{"compound": "glassy InGaZnO4", "system": "Ga atom (with a share of the trapped electrons; neighbours O at 1.89, 1.90 and 1.95 Å; nearest metal Zn at 2.42 Å; 1.75 Å from the defect) at an O vacancy (charge 0; the missing O was bonded to 1 In, 1 Ga and 1 Zn; nearest metals Zn at 1.7 Å, Ga at 1.7 Å, In at 2.5 Å, Ga at 2.6 Å and In at 2.9 Å)", "method": "r2SCAN", "remark": "a learned potential made the glass; includes a lasting rearrangement of the glass", "number of s electrons gained within the atom's sphere on introducing the defect": 0.13}